* Si(111):H with a single H on every topmost Si atom, surface Si atom (bonded to 3 Si, and to O of the adsorbate; 0.7 Å below the adsorbate-free surface's top heavy atom; one of 2 alike) beside reacted RuO4 (split into Ru (on Si), 2 × OH (with H from the slab, on Si) and 2 × O (on Si)), coverage 0.87 × 10¹⁴ cm⁻²: PBEsol ΔSCF on r2SCAN+rVV10 geometries (remark: its lab check passed, but had no case like this; other products may be lower) core-level Si 2p3/2 binding energy (from the vacuum level of the adsorbate-free surface, calibrated to one measured line) 104.88 eV, core-level Si 2p3/2 binding-energy shift (relative to the substrate's own line) 0.75 eV
* α-quartz SiO2(10-10) with 7.6 vicinal silanols per nm², Si atom (in C3H9Si; bonded to 3 C, and to O of the surface) of the adsorbed product of the step O-H* + SiMe3(NMe2) → O-SiMe3* + HNMe2, coverage 0.76 per nm²: r2SCAN ΔSCF on r2SCAN+rVV10 geometries (remark: its lab check passed, but had no case like this; the product may have lower forms) core-level Si 2p3/2 binding energy (from the vacuum level of the adsorbate-free surface, calibrated to one measured line) 106.55 eV, core-level Si 2p3/2 binding-energy shift (relative to the substrate's own line) -2.24 eV, initial-state part of the Si 2p3/2 shift (relative to the substrate's own line) -2.02 eV, final-state (screening) part of the Si 2p3/2 shift (relative to the substrate's own line) -0.22 eV